Computed values

DFT (r2SCAN) gives monoclinic Rh3Sn4(100) (C2/m) (12.5 Å thick film) a surface energy of 1.54 J/m².
DFT (r2SCAN) gives Ba(Rb) in tetragonal RbCaH2F (P4/mmm) (sublattice concentration 1/6) a calculated widest gap near the Fermi level of 3.361 eV and a calculated gap between filled and empty levels of 0.000 eV.
DFT-PBEsol predicts that Ba2SrBi2 (P-3m1) has a volume of 43.0 Å³ per atom.
WC gives tetragonal Zn2OS(110) (I-42d) (5.2 Å thick film) an ionization potential of 5.90 eV.
HISS gives monoclinic scandium niobate(010) (C2/c) (15.7 Å thick film) (remark: doubtful: the cells may differ in a second way, such as a distortion that only some of them made, so their differences needn't come from the stated change) an electron affinity of 2.69 eV.
r2SCAN+SOC predicts that a neutral Au vacancy (8-fold site) in LaAu5Ga2Sn (P4/mmm) (36-atom cell) has a density of states within about 0.4 eV of the Fermi level of 0.387 states/eV per atom.
MS-B86bl predicts that rhombohedral Hf7C3 (R-3m) has a density of states within about 0.4 eV of the Fermi level of 0.575 states/eV per atom.
hybrid DFT (HSE06) gives V(Y)^× (site 2 of 4) in monoclinic Y4ScSe7 (Cm) (36 atoms per supercell, pure elements as reference) (remark: doubtful: it includes the strain energy of another functional's geometry) a formation energy of 2.58 eV.